DFT results

When the gas-phase dissociative ionization e⁻ + GaH2Me → GaHMe⁺ + H + 2 e⁻ is calculated with CCSD(T)//ωB97X-D3(BJ) (remark: not checked against measurements), the thermochemical threshold Eth(0 K) is 9.89 eV. We ran rev-vdW-DF2 on cyclo[CH₂CH₂CH₂CH₂CH₂]* → cyclo[CH₂CH₂CH₂CH₂CH]* + H* on Mo(321) (remark: not checked against measurements) and found that its reaction energy at infinite separation of the adsorbed species is -1.01 eV. We ran harmonic transition-state theory on r2SCAN+rVV10//rev-vdW-DF2 on AlH(CH₃)₂Br(ads) → AlH(CH₃)₂(ads) + Br(ads) on Al-terminated Al₃Ti(110) (remark: the same calculation in rev-vdW-DF2 missed its lab check on barriers) and found that its log10 k_fwd (s⁻¹) at 200 °C is 11.0, its log10 k_fwd (s⁻¹) at 300 °C is 11.3, its log10 k_fwd (s⁻¹) at 400 °C is 11.6 and its log10 of the site-normalized backward rate constant in s⁻¹ at unit coverages, 300 °C is 11.4. When the reaction SnH4(g) → SnH3* + H* (dissociative adsorption) at two top atoms that surface each other across a trough (bare Si and bare Si) on otherwise H-covered Si(110) (1.25 nm² cell) is calculated with r2SCAN+rVV10, the zero-point vibrational energy (ZPVE) correction to the adsorption energy of the reactant before it reacts is 0.01 eV and the zero-point vibrational energy (ZPVE) correction to the reaction energy of the product relative to the separated reactants is 0.08 eV. We ran PBE0-D3(BJ)//ωB97X-D3(BJ) on the gas-phase dissociative electron attachment e⁻ + SnCl2(OiPr) → SnCl(OiPr) + Cl⁻ (remark: not checked against measurements) and found that its thermochemical threshold Eth(0 K) is -1.62 eV. When gaseous Mg(NH2) (name: amidomagnesium) is calculated with binary-encounter-Bethe (BEB) theory on Hartree-Fock orbitals with an ωB97M-V threshold (remark: not checked against measurements), the total ionisation cross section σ_ion for 50 eV electrons is 6.30 Å², the total ionisation cross section σ_ion for 70 eV electrons is 6.18 Å², the total ionisation cross section σ_ion for 100 eV electrons is 5.68 Å², the total ionisation cross section σ_ion for 200 eV electrons is 4.21 Å², the total ionisation cross section σ_ion for 500 eV electrons is 2.35 Å² and the total ionisation cross section σ_ion for 1000 eV electrons is 1.40 Å². We ran DLPNO-CCSD(T)/CBS//B3LYP-D4 plus ωB97M-V/SMD solvation with no outer waters and a literature proton hydration energy on the dissociation of [Cu(NH₂OH)(H₂O)₃]⁺ into [Cu(NH₂OH)(OH)], 2 H₂O and H⁺ in aqueous solution (ligand, in any protonation state: hydroxylamine) (remark: the same calculation in ωB97M-V/SMD missed its lab check; the method's mean absolute error on like measurements is 4.4 log units) and found that its pK_a at 25 °C is 3.3. When one Fe atom on free-standing monolayer h-BN with a four-atom hole (one N and its three neighbours) (where it lands, in a periodic sheet of 68 atoms) is calculated with HSE06+rVV10 on r2SCAN+rVV10 geometries, the HOMO level, with the atom-side vacuum level as zero is -6.52 eV and the lowest unoccupied molecular orbital (LUMO) energy with respect to the vacuum on the atom's side of the sheet is -4.60 eV. We ran DFT (PBEsol) on La₂PBr₂ (#164) (cell and coordinates from the r²SCAN meta-GGA) (remark: without dispersion, so weakly bound layers or chains may lie too far apart) and found that its ρλ along the a axis at constant λ is 23.1 ×10⁻¹⁶ Ω m², its product of bulk resistivity and electron mean free path for current along c, with constant mean free path is 2090 ×10⁻¹⁶ Ω m² and its product of bulk resistivity and electron mean free path ρ0λ (constant λ, conductivity averaged over directions) is 34.5 ×10⁻¹⁶ Ω m². When Me2AlCl adsorbed on the Ge(100)-(2×1) surface with each dimer atom capped by one Cl (adsorbed without dissociation, 0.78/nm²) is calculated with RPA+rSE@PBEsol//r2SCAN+rVV10 (remark: not checked against measurements; counts from the monomer, though the vapour can be largely dimers; at best metastable, as a reacted form is lower in r2SCAN+rVV10), the adsorption energy, defined as E(adsorbate/surface) − E(surface) − E(free adsorbate) is -0.71 eV. We ran PBEsol on HSE06 geometries on an O dangling bond (backed by one Si) with F in place of the O (charge 0; 5.4 Å into the amorphous SiO2 from the interface; nearest its centre are F at 0.0 Å, Si at 1.6 Å and O at 2.5 Å) in a stack of SiO₂ on (001) silicon (model 3) (remark: atoms' shifts narrowly missed their lab check; one small model of the interface) and found that its defect-induced initial-state O 1s core-level shift for one atom 3.8 Å from the defect center is 0.03 eV, its defect-induced initial-state O 1s core-level shift for one atom 4.0 Å from the defect center is 0.08 eV and its defect-induced initial-state O 1s core-level shift for one atom 4.2 Å from the defect center is -0.10 eV. We ran PBE0-D3(BJ)//ωB97X-D3(BJ) on the gas-phase ion-pair dissociation e⁻ + LaO(OH) → La(OH)⁺ + O⁻ + e⁻ (remark: not checked against measurements) and found that its thermochemical threshold Eth(0 K) is 11.02 eV.